Calculations on FeNi3Zn [C2/m, #12] with DFT-r2SCAN yield a Fe 3d projected DOS at the Fermi level (states/eV per Fe atom) of 0.65, a Ni 3d projected DOS at the Fermi level (states/eV per Ni atom) of 0.59 and a Zn 3d projected DOS at the Fermi level (states/eV per Zn atom) of 0.012.